Formula & Symmetry & System & Theory & Calculated VBM–CBM gap [eV] \\
\hline
Y2LuGaN & P4/mmm & on the lattice of Y2ScGaN & HSE06 & 0.00 \\
ScInAl2N4 & P-4m2 & at 2.5 GPa & TASK & 3.06 \\